[r2SCAN + T-matrix and Boltzmann transport] 3C-SiC in F-43m, Zr on C's site, charge +2, Zr relaxed off the site, like an interstitial beside a vacancy, no free-carrier scattering, 1e20 defects/cm³ (remark: this method missed its lab check on dopants that give free carriers; the defect's scattering is probably a little low; may not be converged in the phonon mesh): lattice thermal conductivity at 200 K = 214 W/(m K), lattice thermal conductivity at 400 K = 129 W/(m K), lattice thermal conductivity at 600 K = 96.1 W/(m K)